Calculated properties

C [Fd-3m], Ge on C's site next to a vacancy of C, charge +1, spin 1/2, about C2h symmetry, nucleus: C with 4 C at 1.53 to 1.54 Å, 4.46 Å from the atom with the most spin, mean of 4 alike
functional: HSE
¹³C hyperfine tensor eigenvalue with the smallest absolute value: 2.46 MHz
principal ¹³C hyperfine coupling constant of intermediate magnitude: 2.59 MHz
principal ¹³C hyperfine coupling constant of largest magnitude: 4.72 MHz
core-polarization contribution to the ¹³C isotropic hyperfine coupling constant: -0.64 MHz

3C-SiC, Mn-for-Si substitution, 3C polytype, charge +1, spin 1, about Td symmetry, nucleus: C with 4 Si at 1.88 to 1.89 Å, 4.75 Å from the atom with the most spin, mean of 12 alike
functional: HSE
remark: may be spin-contaminated
¹³C hyperfine tensor eigenvalue with the smallest absolute value: -0.11 MHz
principal ¹³C hyperfine coupling constant of intermediate magnitude: -0.18 MHz
principal ¹³C hyperfine coupling constant of largest magnitude: -1.60 MHz
core-polarization contribution to the ¹³C isotropic hyperfine coupling constant: 0.78 MHz